Calculated properties

[r2SCAN+rVV10] SrCaBi [P4/nmm]: Sr 4d projected DOS at the Fermi level (states/eV per Sr atom) = 0.16, Ca 3d projected DOS at the Fermi level (states/eV per Ca atom) = 0.078, Bi 6s projected DOS at the Fermi level (states/eV per Bi atom) = 0.009, Bi 6p projected DOS at the Fermi level (states/eV per Bi atom) = 0.052
[r²SCAN] tetragonal Sn2Pd2Eu [P4/nmm]: Eu 5d projected DOS at the Fermi level (states/eV per Eu atom) = 0.51, Eu 4f projected DOS at the Fermi level (states/eV per Eu atom) = 0.92, Pd 4d projected DOS at the Fermi level (states/eV per Pd atom) = 0.24, Sn 5s projected DOS at the Fermi level (states/eV per Sn atom) = 0.053, Sn 5p projected DOS at the Fermi level (states/eV per Sn atom) = 0.48
[r²SCAN] orthorhombic Al10Ag2Sr [Fmmm]: Sr 4d projected DOS at the Fermi level (states/eV per Sr atom) = 0.29, Ag 4d projected DOS at the Fermi level (states/eV per Ag atom) = 0.060, Al 3p projected DOS at the Fermi level (states/eV per Al atom) = 0.25
[r²SCAN] orthorhombic Au2PdMg5 [Pbam]: Pd 4d projected DOS at the Fermi level (states/eV per Pd atom) = 0.15, Au 5d projected DOS at the Fermi level (states/eV per Au atom) = 0.046
[r²SCAN] tetragonal Ga4Au4La [P42/nmc]: La 5d projected DOS at the Fermi level (states/eV per La atom) = 0.86, La 4f projected DOS at the Fermi level (states/eV per La atom) = 0.14, Au 5d projected DOS at the Fermi level (states/eV per Au atom) = 0.10, Ga 4s projected DOS at the Fermi level (states/eV per Ga atom) = 0.067, Ga 4p projected DOS at the Fermi level (states/eV per Ga atom) = 0.40
[r²SCAN] monoclinic CoFeZr4P2 [Pm]: Zr 4d projected DOS at the Fermi level (states/eV per Zr atom) = 0.60, Fe 3d projected DOS at the Fermi level (states/eV per Fe atom) = 0.60, Co 3d projected DOS at the Fermi level (states/eV per Co atom) = 0.63, P 3p projected DOS at the Fermi level (states/eV per P atom) = 0.11
[r²SCAN] HfTiMoAl [F-43m]: Hf 5d projected DOS at the Fermi level (states/eV per Hf atom) = 0.75, Ti 3d projected DOS at the Fermi level (states/eV per Ti atom) = 1.09, Mo 4d projected DOS at the Fermi level (states/eV per Mo atom) = 0.34, Al 3p projected DOS at the Fermi level (states/eV per Al atom) = 0.17
[r²SCAN] cubic Ni5AgTe8 [F-43m]: Ag 4d projected DOS at the Fermi level (states/eV per Ag atom) = 0.086, Ni 3d projected DOS at the Fermi level (states/eV per Ni atom) = 0.72, Te 5s projected DOS at the Fermi level (states/eV per Te atom) = 0.043, Te 5p projected DOS at the Fermi level (states/eV per Te atom) = 0.52